formula; space group; case; method; remark; total energy minus that of the R-3m configuration in which 29% of pairs are unlike [meV atom⁻¹]
rhombohedral Pb7S4Se3; #160; -; HSE06; doubtful: it includes the strain energy of another functional's geometry; -0.019
rhombohedral Sc4Al3N7; #166; R-3m order with 43% unlike pairs; SCAN; doubtful: it includes the strain energy of another functional's geometry; -3.514